DFT results

Mg2MnTi2S6 (No. 12) / r2SCAN / Mn 3d contribution to N(EF) in states per eV per Mn atom 0.12 / Ti 3d contribution to N(EF) in states per eV per Ti atom 1.13 / S 3p contribution to N(EF) in states per eV per S atom 0.053
ZrMoMn (No. 74) / r2SCAN / NN Mo–Mo separation 2.56 Å / NN Mo–Mn separation 2.62 Å / NN Zr–Mn separation 3.03 Å
Cr3GaC (Cmcm) / r2SCAN / theoretical energy gap 0.00 eV
Ba2AgGa3Al4 (No. 115) / r2SCAN / NN Ag–Al separation 2.66 Å / NN Ga–Al separation 2.66 Å / NN Ba–Ga separation 3.45 Å
Fe2P5O15 (No. 7) / r²SCAN+U / saturation magnetization 0.043 T
BaNbO3 (No. 194) / HSE06 / theoretical Eg (direct) 0.86 eV / bandgap calculated with spin–orbit coupling (SOC) 0.83 eV / theoretical minimum vertical band gap in the presence of SOC 0.83 eV
Ru2GeSb (Pmc21) / r2SCAN / number of electrons in occupied 5s states per Sb atom 1.5 / band center ε_5s − EF of occupied Sb states -10.28 eV / number of electrons in occupied 5p states per Sb atom 3.1 / band center ε_5p − EF of occupied Sb states -4.20 eV
Ba3P2 (No. 122) / r²SCAN+rVV10 / Bader volume averaged over Ba sites 30.7 Å3 / Bader volume averaged over P sites 41.3 Å3